Simulation summary

FeTi6S2 in P-62m; r2SCAN meta-GGA; elastic constant (C11): 253 GPa; elastic constant (C12): 94.2 GPa; elastic constant (C13): 99.9 GPa; elastic constant (C33): 225 GPa; elastic constant (C44): 99.8 GPa
AgCuNa4As2 in C2/m; r2SCAN meta-GGA; nearest neighbours (Cu–As): 2.33 Å; nearest neighbours (Ag–As): 2.53 Å; nearest neighbours (Na–As): 3.01 Å